Computed values

| compound | space group | system | method | remark | result |
|---|---|---|---|---|---|
| Zr2Ti2Ge3Si5 | C2, no. 5 | - | PET-OMat-S (machine-learned potential) | without LO-TO splitting | highest optical phonon frequency at Γ 358 cm⁻¹ |
| magnesium orthogermanate | P-3m1, no. 164 | uniaxially strained by +1.6% along [11-20], zero transverse strain | GGA-PBE | - | hole effective mass (harmonic mean over directions) 4.313 m_e; strain energy 1.154 meV/atom; uniaxial stress (+ tensile, − compressive) 2.395 GPa |